Simulation summary

| compound | symmetry | functional | result |
|---|---|---|---|
| RbGaUCl6 | P-31c, no. 163 | r2SCAN+U | local magnetic moment on U 1.89 μ_B |
| Ag2In4Ga | C2/m, no. 12 | r²SCAN | bare plasma frequency ωpl 6.38 eV; √⟨v_F²⟩ 9.91 ×10⁵ m/s; ρ·λ 12.7 ×10⁻¹⁶ Ω m²; smallest principal plasma frequency 5.67 eV; max. plasma freq. 6.91 eV; best-axis ρλ 10.9 ×10⁻¹⁶ Ω m² |
| CsTl2IF2 | P21/m | r2SCAN+rVV10 | effective mass of electrons along the ab-plane normal 0.42 m_0; electron effective mass along [100] 1.2 m_0; electron effective mass me* along the b direction 1.6 m_0 |
| NiGeIrO6 | P-31c | r2SCAN+U | n(Ir 5d) per atom summed over filled states 6.1; occupied Ir 5d band center relative to the valence band maximum -4.83 eV; n(O 2p) per atom summed over filled states 4.9; occupied O 2p band center relative to the valence band maximum -3.68 eV |
| NaTbSnCl6 | P-31c | r2SCAN+rVV10 | enthalpy of formation -2.06 eV per atom |
| Cu2ReCl6 | R-3, no. 148 | HSE | theoretical lowest direct bandgap 2.28 eV |
| ZrFeCo2 | R-3m, no. 166 | r²SCAN | magnetisation μ0M 0.96 T; Fermi-level spin polarization -43 % |
| C12H15ClO3 | P2_1, no. 4 | r2SCAN+rVV10 | electron effective mass mn* (density of states) 6.9 m_0; effective density of states at the conduction band edge at 300 K 4.5e+20 per cm³; energy of the next conduction band above the lowest one 0.00 eV; valence-band hole effective mass 5.3 m_0; valence-band density-of-states effective mass 6.7 m_0; effective DOS Nv (T = 300 K) 4.4e+20 per cm³ |
| CaLa2Au | Cmcm, no. 63 | r²SCAN | interband ε2 at 3 eV 6.5; interband ε2 at 5 eV 4.8 |
| Sc3Ru2PdIn3 | P-62m | r²SCAN | Bader volume averaged over Sc sites 11.4 Å3; Bader volume averaged over Ru sites 25.6 Å3; Bader volume averaged over Pd sites 21.3 Å3; Bader volume averaged over In sites 21.1 Å3 |
| LaAgGa3 | I4mm, no. 107 | r²SCAN | density of states at the Fermi energy 0.31 per eV per atom |
| NiV2Te5 | Cmcm, no. 63 | r2SCAN+rVV10 | D(EF) with spin-orbit interaction 0.68 per eV per atom |
| Rb(H2SeO3)(HSeO3) | P2_12_12_1, no. 19 | r²SCAN | n(Rb 4p) per atom summed over filled states 6.0; occupied Rb 4p band center relative to the valence band maximum -8.73 eV; n(H 1s) per atom summed over filled states 0.4; occupied H 1s band center relative to the valence band maximum -6.84 eV; n(Se 4p) per atom summed over filled states 2.2; occupied Se 4p band center relative to the valence band maximum -4.82 eV |
| Rb2Pt(H2O2)(CN)4 | C2/c, no. 15 | r²SCAN | 44 component of the elastic stiffness tensor in Voigt notation 6.0 GPa; 55 component of the elastic stiffness tensor in Voigt notation 7.9 GPa; 66 component of the elastic stiffness tensor in Voigt notation 9.7 GPa; 15 component of the elastic stiffness tensor in Voigt notation 1.2 GPa; 25 component of the elastic stiffness tensor in Voigt notation -1.9 GPa; 35 component of the elastic stiffness tensor in Voigt notation -0.9 GPa |
| Sr3Pd4Bi4 | Immm, no. 71 | r2SCAN+rVV10 | unscreened Drude plasma frequency ħω_p 3.41 eV; smallest eigenvalue of the unscreened plasma frequency tensor 2.69 eV; lowest plasmon frequency 11.12 eV; −ε1/ε2 at 633 nm 0.23; solar absorptivity of the opaque material 51 %; daylight transmission at 10 nm thickness 50 % |
| Hg2SbBr | Pmma, no. 51 | r2SCAN+rVV10 | mean Bader charge on mercury atoms 0.15 e; mean Bader charge on antimony atoms 0.26 e; mean Bader charge on bromine atoms -0.55 e |
| ScNiP | P2_1/m, no. 11 | r²SCAN | density of states at the Fermi energy 0.18 per eV per atom |
| Ba2HgZnO2Se2 | P3m1 | HSE | theoretical energy band gap 1.87 eV |
| G-phase Cr6Ni16Si7 | - | r²SCAN | bulk modulus K 187 GPa |
| Ti6IrGa | Pm-3, no. 200 | r²SCAN | mean Bader charge on titanium atoms 0.79 e; mean Bader charge on iridium atoms -2.96 e; mean Bader charge on gallium atoms -1.77 e |
| AgAu5 | Amm2, no. 38 | r²SCAN | Re(ε) at 633 nm -11; dielectric loss factor ε″ at 633 nm wavelength 3.1 |
| Ca2RhZn3Ge4 | P-4m2, no. 115 | r²SCAN | bare plasma frequency ωpl 5.08 eV; √⟨v_F²⟩ 7.28 ×10⁵ m/s; ρ·λ 15.0 ×10⁻¹⁶ Ω m²; smallest principal plasma frequency 3.74 eV; max. plasma freq. 5.63 eV; best-axis ρλ 12.7 ×10⁻¹⁶ Ω m² |
| TaNi2Pt | Cmcm, no. 63 | r²SCAN | L* value 80; a* 1; b* (CIELAB color) -3; chroma C* 3 |
| Ba5AcS6 | C2/m, no. 12 | r2SCAN+rVV10 | density of states at the Fermi energy 0.22 per eV per atom |